Computed values

According to HSE, a native boron interstitial ($\mathrm{B_{i}}$) in cubic BN (boron nitride) (F$\bar{4}$3m) (total spin moment of 0 μB in the +1 charge state and 1 μB in the 0 charge state, with a metastable structure in the 0 charge state) (remark: such values missed their lab check) has an emission FWHM at 0 K for electron capture in charge state +1 of 0.46 eV and a FWHM at 0 K of the luminescence from hole capture by a centre of charge 0 of 0.70 eV.
According to HISS, Rh on In's site in zinc-blende InP (F-43m) (net spin 0 μB at charge +2 and 1 μB at charge +1) (remark: such values missed their lab check) has an emission FWHM at 0 K for electron capture in charge state +2 of 0.16 eV.
According to DD-r2SCAN, carbon in an interstitial position ($\mathrm{C_{i}}$) in monoclinic zirconia (total spin moment of 0 μB in the +4 charge state and 1 μB in the +3 charge state, with a metastable structure in the +3 charge state) (remark: one charge is never the lowest (negative U); the host also self-traps holes; such values missed their lab check) has a FWHM at 0 K of the luminescence from hole capture by a centre of charge +3 of 0.80 eV.
According to DD-r2SCAN, a nickel substitutional on lanthanum ($\mathrm{Ni_{La}}$) in A-lanthanum oxide (total magnetic moment 6 μB for q = +3 and 5 μB for q = +2) (remark: the same atoms are lower as another defect; the spin is unsure; such values missed their lab check) has an emission FWHM at 0 K for electron capture in charge state +3 of 0.48 eV.
According to HISS, an oxygen–boron defect pair ($\mathrm{O_{N}}$–$\mathrm{B_{Si}}$) in β-silicon nitride (at the N site with 3 Si neighbors (average distance 1.74 Å), spin moment 1 μB in the -1 charge state and 0 μB in the -2 charge state, with the -1 charge state in a metastable structure) (remark: one charge is never the lowest (negative U); the pair isn't bound at some charges; such values missed their lab check) has a FWHM at 0 K of the luminescence from hole capture by a centre of charge -2 of 0.82 eV.
According to DD-r2SCAN, W on Hf's site next to interstitial H in monoclinic HfO2 (P21/c) (net spin 2 μB at charge -1 and 1 μB at charge -2, in a metastable form at charge -2) (remark: the host also self-traps holes; such values missed their lab check) has a FWHM at 0 K of the luminescence from hole capture by a centre of charge -2 of 0.52 eV.
According to DD-r2SCAN, a hydrogen–carbon defect pair ($\mathrm{H_{i}}$–$\mathrm{C_{Si}}$) in alpha-quartz silica (total spin moment of 1 μB in the 0 charge state and 0 μB in the -1 charge state, with a metastable structure in the -1 charge state) (remark: it has rearranged away from the named sites; one charge is never the lowest (negative U); such values missed their lab check) has a FWHM at 0 K of the luminescence from hole capture by a centre of charge -1 of 0.79 eV.
At the DD-r2SCAN level, a vacancy–gallium defect pair ($\mathrm{Va_{As}}$–$\mathrm{Ga_{As}}$) in GaAs (gallium arsenide) (total spin moment of 0 μB in the +1 charge state and 1 μB in the 0 charge state, with a metastable structure in the 0 charge state) (remark: such values missed their lab check) shows a FWHM at 0 K of the luminescence from hole capture by a centre of charge 0 of 0.09 eV.
According to HISS, Y on Zr's site in HfZrO4 (Pc) (net spin 1 μB at charge 0 and 0 μB at charge -1) (remark: the same atoms are lower as another defect; such values missed their lab check) has an emission FWHM at 0 K for electron capture in charge state 0 of 0.56 eV.
At the HSE level, a hydrogen–boron defect pair ($\mathrm{H_{i}}$–$\mathrm{B_{Al}}$) in AlN (aluminum nitride) (total magnetic moment 0 μB for q = +1 and 1 μB for q = 0) (remark: one charge is never the lowest (negative U); such values missed their lab check) shows a FWHM at 0 K of the luminescence from hole capture by a centre of charge 0 of 0.80 eV.
At the DD-r2SCAN level, a vacancy–beryllium defect pair ($\mathrm{Va_{Ga}}$–$\mathrm{Be_{Ga}}$) in GaN (gallium nitride) (total spin moment of 3 μB in the -1 charge state and 2 μB in the -2 charge state, with a metastable structure in the -2 charge state) (remark: the spin is unsure; such values missed their lab check) shows a FWHM at 0 K of the luminescence from hole capture by a centre of charge -2 of 0.36 eV.
According to HISS, a tellurium substitutional on oxygen ($\mathrm{Te_{O}}$) in alpha-alumina (total magnetic moment 1 μB for q = +1 and 0 μB for q = 0) (remark: such values missed their lab check) has an emission FWHM at 0 K for electron capture in charge state +1 of 0.67 eV and a FWHM at 0 K of the luminescence from hole capture by a centre of charge 0 of 0.63 eV.
At the HSE level, interstitial H next to interstitial O in bixbyite In2O3 (Ia-3) (net spin 1 μB at charge 0 and 0 μB at charge -1) (remark: one charge is never the lowest (negative U); the host also self-traps holes; such values missed their lab check) shows a FWHM at 0 K of the luminescence from hole capture by a centre of charge -1 of 0.39 eV.
At the HISS level, Bi on Y's site in cubic Y2O3 (Ia-3) (on the Y site with 6 O neighbours at a mean 2.28 Å, net spin 0 μB at charge 0 and 1 μB at charge -1) (remark: one charge is never the lowest (negative U); the host also self-traps holes; such values missed their lab check) shows a FWHM at 0 K of the luminescence from hole capture by a centre of charge -1 of 0.50 eV.
At the HISS level, Ge on Si's site next to interstitial C in diamond cubic Si (Fd-3m) (net spin 0 μB at charge 0 and 1 μB at charge -1) (remark: such values missed their lab check) shows a FWHM at 0 K of the luminescence from hole capture by a centre of charge -1 of 0.17 eV.
At the HSE level, Zn on Si's site in 3C-SiC (F-43m) (net spin 2 μB at charge 0 and 1 μB at charge -1) (remark: such values missed their lab check) shows a FWHM at 0 K of the luminescence from hole capture by a centre of charge -1 of 0.32 eV.
At the DD-r2SCAN level, a vacancy–zirconium defect pair ($\mathrm{Va_{O}}$–$\mathrm{Zr_{Ga}}$) in monoclinic gallium oxide (Ga site with 6 O at avg. 2.00 Å and O site with 4 Ga at avg. 2.01 Å, spin moment 1 μB for charge +2 and 0 μB for charge +1, metastable state at charges +2 and +1) (remark: one charge is never the lowest (negative U); the pair isn't bound at some charges; the host also self-traps holes; such values missed their lab check) shows a FWHM at 0 K of the luminescence from hole capture by a centre of charge +1 of 0.52 eV.
According to DD-r2SCAN, interstitial B in C (Fd-3m) (net spin 0 μB at charge -1 and 1 μB at charge -2, in a metastable form at charge -1) (remark: the same atoms are lower as another defect; such values missed their lab check) has a FWHM at 0 K of the luminescence from hole capture by a centre of charge -2 of 0.31 eV.
At the DD-r2SCAN level, an iron substitutional on aluminum ($\mathrm{Fe_{Al}}$) in rhombohedral lanthanum aluminate (R$\bar{3}$c) (total magnetic moment 4 μB for q = +1 and 5 μB for q = 0) (remark: such values missed their lab check) shows an emission FWHM at 0 K for electron capture in charge state +1 of 0.66 eV.
According to HSE, a silicon antisite on the hafnium site ($\mathrm{Si_{Hf}}$) in zircon-type hafnium silicate (total magnetic moment 0 μB for q = 0 and 1 μB for q = -1) (remark: such values missed their lab check) has a FWHM at 0 K of the luminescence from hole capture by a centre of charge -1 of 0.53 eV.
At the r²SCAN level, a palladium substitutional on gallium ($\mathrm{Pd_{Ga}}$) in GaP (gallium phosphide) (total magnetic moment 3 μB for q = 0 and 2 μB for q = -1) (remark: the spin is unsure; such values missed their lab check) shows an emission FWHM at 0 K for electron capture in charge state 0 of 0.12 eV and a FWHM at 0 K of the luminescence from hole capture by a centre of charge -1 of 0.14 eV.
According to HSE, a mercury substitutional on tin ($\mathrm{Hg_{Sn}}$) in rutile tin dioxide (total magnetic moment 2 μB for q = 0 and 1 μB for q = -1) (remark: such values missed their lab check) has a FWHM at 0 K of the luminescence from hole capture by a centre of charge -1 of 0.46 eV.
At the HSE level, an aluminum antisite on the arsenic site ($\mathrm{Al_{As}}$) in AlAs (aluminum arsenide) (total magnetic moment 0 μB for q = +4 and 1 μB for q = +3) (remark: one charge is never the lowest (negative U); such values missed their lab check) shows an emission FWHM at 0 K for electron capture in charge state +4 of 0.21 eV.
According to HSE, a silver substitutional on germanium ($\mathrm{Ag_{Ge}}$) in rutile germanium dioxide (P4$_2$/mnm) (total spin moment of 0 μB in the +1 charge state and 1 μB in the 0 charge state, with a metastable structure in the +1 charge state) (remark: such values missed their lab check) has an emission FWHM at 0 K for electron capture in charge state +1 of 0.63 eV.